With HSE06, we obtain for the vacancy-F pair (V$_{Zr}$–F$_{O}$) in monoclinic ZrO$_2$ (remark: the host may rearrange around F_O–v_Zr(0); F_O–v_Zr can rearrange into a lower defect) a metastable trap level E$_t$ − E$_v$ (0/1-) of 1.84 eV and a metastable trap depth E$_c$ − E$_t$ (0/1-) of 3.37 eV. Calculations on the Sr-La pair (Sr$_{Hf}$–La$_{Hf}$) in monoclinic HfO$_2$ with HSE06 yield a metastable trap level E$_t$ − E$_v$ (2-/3-) of 1.34 eV and a metastable trap depth E$_c$ − E$_t$ (2-/3-) of 4.35 eV. Calculations on Si on Hf's site next to W on Hf's site in HfZrO4 (Pc) (an ordered alloy) with r2SCAN (remark: some electrons of Si_Hf–W_Hf(-3) may be the host's own) yield a metastable trap level E$_t$ − E$_v$ (2-/3-) of 4.16 eV and a metastable trap level E$_t$ − E$_v$ (3-/4-) of 4.60 eV.